- KF(11-24) surface [P63/mmc, hexagonal]: r2SCAN meta-GGA surface energy γ 0.35 J/m2
- BiRuTe(010) surface [P21/c, monoclinic]: r2SCAN+rVV10 surface energy γ 1.15 J/m2